First-principles data

Compound; System; Method; Remark; Result
m-hafnium oxide; H interstitial (Hᵢ), q = +1, defect density 1×10²⁰ cm⁻³, without phonon-carrier scattering, orientational average; PBEsol (partly with r2SCAN force constants) + T-matrix and Boltzmann transport; "the same calculation in r2SCAN missed its lab check on dopants that give free carriers; the defect's scattering is probably a little low; the host's anharmonic force constants fit less well than usual"; "relative decrease in lattice thermal conductivity κ_L at 300 K 4.7 %; added lattice thermal resistivity Δ(1/κ_L) at 300 K 3.7 m K/kW"
Si0.5Ge0.5(100)-(2×1), with one H on each dimer atom, after replacing 6.5 H per nm² by Br; 1.23 nm² cell; HSE06//r2SCAN+rVV10; "one random arrangement of the alloy; r2SCAN+rVV10 missed its lab check on level shifts"; modification-induced vacuum level shift, measured against the potential deep inside the slab 1.13 eV
gaseous GeMeCl; name: chloro(methyl)germanium; ωB97X-D3(BJ); -; "zero-point energy E_ZP 0.999 eV; lowest harmonic frequency 100 cm-1; maximum harmonic wavenumber ν̃_max 3152 cm-1"
*SiH₄ → *SiH₃ + *H on Mo(110) predosed with oxygen to 8.0 atoms nm⁻²; slab area 1.12 × 10⁻¹⁴ cm² per cell; harmonic transition-state theory on optB88-vdW//rev-vdW-DF2; "the same calculation in rev-vdW-DF2 missed its lab check on clean surfaces' barriers; the layer rearranges into a higher form than its reference, and a lower one may exist"; log10(reaction probability per collision from the gas) at 300 °C, site blocking by the layer ignored 0.0
amorphous In-Ga-Zn oxide (In:Ga:Zn = 5:1:6); "O atom (bonded to 2 In and 2 Zn; 3.66 Å from the defect) at an O vacancy (charge 0; the missing O was bonded to 2 In and 2 Zn; nearest metals Zn at 2.1 Å, In at 2.3 Å, Zn at 2.3 Å, In at 2.5 Å and Zn at 2.9 Å)"; r²SCAN; "not checked against measurements; a learned potential made the glass; it may ionize in a larger cell; with the core hole its sign may differ"; "initial-state O 1s core-level binding energy shift relative to the O average in the defect-free film 0.01 eV; defect-induced initial-state shift in the O 1s binding energy of the same atom 0.14 eV"
SiF₃N(CH₃)₂* → N(CH₃)₂* + SiF₃* over the Si-terminated (011) facet of PtSi (b < a < c); -; harmonic transition-state theory on RPBE//rev-vdW-DF2; the reactant is unbound in this method, so this means little; "log10(k_1/s⁻¹), forward step, T = 200 °C 7.1; log10(k_1/s⁻¹), forward step, T = 300 °C 8.0; log10(k_1/s⁻¹), forward step, T = 400 °C 8.6"
reaction Al(CH3)(Cp)* → Al(Cp)* + CH3* on Al-terminated RuAl(100); -; RPBE//rev-vdW-DF2; the saddle has no imaginary mode on a rigid slab; transition-state energy relative to the adsorbed reactant 0.29 eV
2-atom Rh cluster on Ru(0001), with a full layer of H in fcc hollows; energetically lowest form found, including reactive binding to the surface; RPBE; "the same calculation in r2SCAN+rVV10 missed its lab check; it reacts with the surface, and a lower structure may well be missing"; "binding energy per atom relative to isolated adatoms (positive = bound) 0.43 eV; E_form per atom (vs. bulk metal) 1.02 eV; E_b = (E_slab + n E_atom − E_cluster/slab)/n 3.96 eV"